Within r2SCAN on r2SCAN+rVV10 geometries, intact adsorbed AlMe2(OiPr) on clean monoclinic HfO2(-111) surface (coverage 0.76 per nm²) is found to have a ΔVL on adsorption with respect to the adsorbate-free substrate of -0.30 eV.